Crystal  System  Theory  Remark  Subl. entropy (298 K, 1 bar) [J/(mol K)]
sublimation Cu2(C6H6F9O3P)4(O2CCF3)2(s) → Cu2(C6H6F9O3P)4(O2CCF3)2(g) (C6H6F9O3P has SMILES FC(F)(F)COP(OCC(F)(F)F)OCC(F)(F)F)  molecular crystal, space group P21/c, 2 formula units per primitive cell, an ordered model of a disordered crystal  rev-vdW-DF2  this method missed its lab check on differences between like compounds; probably too high, as the crystal has no thermal expansion or disorder; a very soft mode may overstate the entropy and pressure  397